Simulation summary

Task: estimate the DFT (PBEsol) result for the Ni_Al defect in trigonal BaLaAl₂Ge₂ (P3̄m1, no. 164) (1/8 substitution) (remark: doubtful).
Answer: substitutional energy -0.32 eV

Q: What does DFT (r2SCAN) give for the Al_Zn defect in orthorhombic BeZnS₂ (Pna2₁, no. 33) (1/8 substitution)?
A: The substitutional energy is 1.90 eV.